Simulation summary

NdNi4In (F-43m), (110) surface by RPBE => RPBE molecular adsorption energy of CO -1.82 eV
TmNi4Zn (F-43m), (100) surface by RPBE => RPBE molecular adsorption energy of CO -1.99 eV